Calculated properties

Within r2SCAN, Co6MnAs4 (P-6m2) is found to have a formation energy from the elements of -0.1 eV atom⁻¹.